Calculated properties

Within LAK on r2SCAN geometries, an In atom (bonded to 5 O at 2.06 to 2.22 Å) in amorphous InGaZnO4 (defect-free, quenched sample 5) (remark: such values missed their lab check, which had only other elements; a learned potential made the glass; the sign means little, as η is near 1) is found to have a ¹¹⁵In NMR quadrupolar coupling parameter C_Q of -213 MHz.